Calculated properties

argon–germanium neutral-atom pair in isolation, lowest state found, E(AB) − E(A) − E(B) | scalar-relativistic r²SCAN (remark: not checked against measurements) | interaction energy ΔE_int at 0.5 Å: 1121.4 eV | interaction energy ΔE_int at 0.6 Å: 607.6 eV | interaction energy ΔE_int at 0.7 Å: 355.7 eV | interaction energy ΔE_int at 0.8 Å: 224.1 eV | interaction energy ΔE_int at 0.9 Å: 148.1 eV | interaction energy ΔE_int at 1 Å: 99.70 eV
argon–calcium neutral-atom pair in isolation, lowest state found, E(AB) − E(A) − E(B) | scalar-relativistic PBE0 (remark: not checked against measurements) | interaction energy ΔE_int at 3 Å: 0.259 eV | interaction energy ΔE_int at 3.25 Å: 0.160 eV | interaction energy ΔE_int at 3.5 Å: 0.094 eV | interaction energy ΔE_int at 3.75 Å: 0.050 eV | interaction energy ΔE_int at 4 Å: 0.023 eV
an isolated pair of neutral P and Rb atoms, lowest electronic state found, relative to the separate atoms | scalar-relativistic PBE0 (remark: not checked against measurements) | interaction energy ΔE_int at 0.2 Å: 10357.5 eV | interaction energy ΔE_int at 0.25 Å: 6379.1 eV | interaction energy ΔE_int at 0.3 Å: 4150.4 eV | interaction energy ΔE_int at 0.35 Å: 2848.2 eV | interaction energy ΔE_int at 0.4 Å: 2048.1 eV | interaction energy ΔE_int at 0.45 Å: 1518.7 eV
palladium–gold neutral-atom pair in isolation, lowest state found, E(AB) − E(A) − E(B) | scalar-relativistic r²SCAN (remark: not checked against measurements) | interaction energy ΔE_int at 0.9 Å: 448.5 eV | interaction energy ΔE_int at 1 Å: 279.6 eV | interaction energy ΔE_int at 1.1 Å: 178.0 eV | interaction energy ΔE_int at 1.2 Å: 114.6 eV | interaction energy ΔE_int at 1.3 Å: 74.18 eV | interaction energy ΔE_int at 1.4 Å: 47.18 eV
an isolated pair of neutral Sc and Mn atoms, lowest electronic state found, relative to the separate atoms | scalar-relativistic CCSD(T) (remark: not checked against measurements) | interaction energy ΔE_int at 1.2 Å: 20.76 eV | interaction energy ΔE_int at 1.3 Å: 12.23 eV | interaction energy ΔE_int at 2 Å: 1.153 eV
beryllium–lutetium neutral-atom pair in isolation, lowest state found, E(AB) − E(A) − E(B) | scalar-relativistic Hartree-Fock (remark: not checked against measurements) | interaction energy ΔE_int at 1 Å: 41.60 eV | interaction energy ΔE_int at 1.1 Å: 27.60 eV | interaction energy ΔE_int at 1.2 Å: 18.87 eV | interaction energy ΔE_int at 1.3 Å: 13.37 eV | interaction energy ΔE_int at 1.4 Å: 9.772 eV | interaction energy ΔE_int at 1.5 Å: 7.229 eV
hydrogen–iron neutral-atom pair in isolation, lowest state found, E(AB) − E(A) − E(B) | scalar-relativistic CCSD(T) (remark: not checked against measurements) | interaction energy ΔE_int at 0.25 Å: 394.6 eV | interaction energy ΔE_int at 0.3 Å: 259.5 eV | interaction energy ΔE_int at 0.35 Å: 175.1 eV | interaction energy ΔE_int at 0.4 Å: 121.0 eV | interaction energy ΔE_int at 0.45 Å: 85.40 eV | interaction energy ΔE_int at 0.5 Å: 61.51 eV
beryllium–bromine neutral-atom pair in isolation, lowest state found, E(AB) − E(A) − E(B) | scalar-relativistic Hartree-Fock (remark: not checked against measurements) | interaction energy ΔE_int at 0.1 Å: 9753.4 eV | interaction energy ΔE_int at 0.125 Å: 6758.8 eV | interaction energy ΔE_int at 0.15 Å: 4885.6 eV | interaction energy ΔE_int at 0.2 Å: 2790.5 eV | interaction energy ΔE_int at 0.25 Å: 1757.6 eV | interaction energy ΔE_int at 0.3 Å: 1197.7 eV